- Y2MnO4 (Pbam): r²SCAN formation energy from the elements -3.17 eV atom⁻¹
- InGaSnCl6 (Pna21): HSEsol volume 34.3 Å³/atom